Calculated properties

When the (100) surface of Pt$_2$Si (I4/mmm, #139) (slab thickness = 4.0 Å) is calculated with WC (remark: doubtful: it includes the strain energy of another functional's geometry), the surface energy is 1.89 J/m². We ran PBEsol on the (100) surface of O$_6$SnSr$_2$Ti (I4/m, #87) (slab thickness = 11.3 Å) (remark: doubtful: it includes the strain energy of another functional's geometry) and found that its surface energy is 1.12 J/m². When the (11$\bar{2}$0) surface of Mg$_2$S$_3$Zn (P$\bar{3}$m1, #164) (slab thickness = 7.3 Å) is calculated with PET-MAD-S 1.6 (machine-learned potential), the surface energy is 0.79 J/m². When the (11$\bar{2}$0) surface of Cd$_2$MgO$_3$ (P3m1, #156) (slab thickness = 3.5 Å) is calculated with PBE, the surface energy is 0.65 J/m². We ran PBEsol on the (101) surface of CuO (P4$_2$/mmc, #131) (slab thickness = 15.1 Å) and found that its surface energy is 0.74 J/m². When the (11$\bar{2}$0) surface of AuPt (P$\bar{6}$m2, #187) (slab thickness = 12.5 Å) is calculated with PET-OMAD-S (machine-learned potential), the surface energy is 1.53 J/m². When the (110) surface of zinc blende AlSb (slab thickness = 6.5 Å) is calculated with PBEsol, the surface energy is 0.66 J/m². We ran r2SCAN on the (100) surface of As$_3$Ga$_5$P$_2$ (Imm2, #44) (slab thickness = 3.9 Å) and found that its surface energy is 0.62 J/m². We ran SevenNet-0 (machine-learned potential) on the (111) surface of CaF2-type CoSi$_2$ (slab thickness = 15.3 Å) and found that its surface energy is 0.86 J/m². We ran LDA on the (11$\bar{2}$0) surface of δ-AuSn (P6$_3$/mmc, #194) (slab thickness = 6.5 Å) and found that its surface energy is 0.92 J/m². When the (100) surface of BiO$_8$Si$_2$Ta (I$\bar{4}$m2, #119) (slab thickness = 6.9 Å) is calculated with PBE, the surface energy is 0.46 J/m². When the (001) surface of O$_3$SnZn (C2/m, #12) (slab thickness = 17.6 Å) is calculated with SevenNet-0 (machine-learned potential), the surface energy is 0.56 J/m². When the (100) surface of CrO$_3$Y (Pnma, #62) (slab thickness = 8.4 Å) is calculated with MACE-MPA-0 (machine-learned potential) (remark: not the ground state), the surface energy is 1.45 J/m². When the (100) surface of wurtzite-derived N$_2$SiZn (slab thickness = 7.9 Å) is calculated with PBE, the surface energy is 1.80 J/m². We ran WC on the (10-10) surface of FeCo2Si6 (P-3m1) (9.8 Å film) (remark: doubtful: it includes the strain energy of another functional's geometry) and found that its surface energy is 2.17 J/m². When the (0001) surface of Al$_2$S$_3$ (R$\bar{3}$c, #167) (slab thickness = 10.9 Å) is calculated with PBEsol, the surface energy is 0.26 J/m².